Simulation summary

r²SCAN run on PaFe2Al in Fm-3m finished: volume = 16.1 Å³ per atom
r²SCAN run on Co4Pt3Sb in R-3m finished: volume = 14.1 Å³ per atom